- gas-phase dissociative electron attachment e⁻ + AlCl2(hfac) → AlCl2⁻ + hfac, hfac: hexafluoroacetylacetonato: B2GP-PLYP-D3(BJ)//ωB97X-D3(BJ) (remark: not checked against measurements) thermochemical threshold energy at 0 K 3.83 eV
- the gas-phase dissociative electron attachment e⁻ + CoBr(CO)2 → Co(CO)2⁻ + Br: CCSD(T)//ωB97X-D3(BJ) (remark: not checked against measurements; a ground state's spin is unsure) thermochemical threshold energy at 0 K 2.50 eV
- gas-phase dissociative electron attachment e⁻ + MoCp(OH) → MoCp⁻ + OH: CCSD(T)//ωB97X-D3(BJ) (remark: not checked against measurements; some of this molecule's thresholds have a large triples correction) thermochemical threshold energy at 0 K 4.36 eV
- gas-phase electron-impact dissociative ionization e + MoO(NH₂)₂ → MoO(NH₂)⁺ + NH₂ + 2e: ωB97M-V//ωB97X-D3(BJ) (remark: not checked against measurements; a ground state's spin is unsure) thermochemical threshold energy at 0 K 11.24 eV
- the gas-phase dissociative ionization e⁻ + Ga(allyl)Me2 → Ga(allyl)Me + CH3⁺ + 2 e⁻: r²SCAN-D4//ωB97X-D3(BJ) (remark: not checked against measurements) thermochemical threshold energy at 0 K 13.08 eV
- dissociative electron ionisation of an isolated CrO₂Br molecule giving neutral CrOBr, O⁺ and 2 outgoing electrons: PBE0-D3(BJ)//ωB97X-D3(BJ) (remark: not checked against measurements) thermochemical threshold energy at 0 K 18.05 eV
- gas-phase electron-impact dissociative ionization e + CF₃CHFCHF₂ → CF₃CHF⁺ + CHF₂ + 2e, parent molecule: 1,1,1,2,3,3-hexafluoropropane: PBE0-D3(BJ)//ωB97X-D3(BJ) thermochemical threshold energy at 0 K 13.38 eV
- gas-phase dissociative ionization e⁻ + Hf(NMe2)3(OiPr) → Hf(NMe2)3 + OiPr⁺ (rearranged) + 2 e⁻: B2GP-PLYP-D3(BJ)//ωB97X-D3(BJ) (remark: not checked against measurements) thermochemical threshold energy at 0 K 11.08 eV
- gas-phase ion-pair formation e⁻ + CH2(SiMe3)2 → (CH3)3SiCHSi(CH3)3⁺ (rearranged) + H⁻ + e⁻, parent molecule: bis(trimethylsilyl)methane: PBE0-D3(BJ)//ωB97X-D3(BJ) (remark: not checked against measurements) thermochemical threshold energy at 0 K 9.40 eV
- Br atom elimination from SeBr₂ upon gas-phase electron capture to leave the SeBr⁻ anion: PBE0-D3(BJ)//ωB97X-D3(BJ) (remark: not checked against measurements) thermochemical threshold energy at 0 K -0.30 eV
- the gas-phase dissociative electron attachment e⁻ + GaBr2I → GaBrI + Br⁻: r²SCAN-D4//ωB97X-D3(BJ) (remark: not checked against measurements) thermochemical threshold energy at 0 K 0.10 eV
- gas-phase dissociative ionization e⁻ + AsH2(NHtBu) → AsH(NHtBu)⁺ + H + 2 e⁻: r²SCAN-D4//ωB97X-D3(BJ) (remark: not checked against measurements) thermochemical threshold energy at 0 K 9.50 eV